Formula  Case  Functional  Lowest Hirshfeld spin population on one N,N'-dimethylacetamidinato ligand  Highest Hirshfeld spin population on one N,N'-dimethylacetamidinato ligand
gaseous Ga(OH)(Me-amd)2⁺  doublet, cation of: bis(N,N'-dimethylacetamidinato)(hydroxo)gallium  ωB97X-D3(BJ)  0.00  0.98